First-principles data

With r2SCAN+D4, we obtain for InGa$_{2}$Al$_{3}$P$_{6}$ in C2 an average electron effective mass of 0.39 m_0.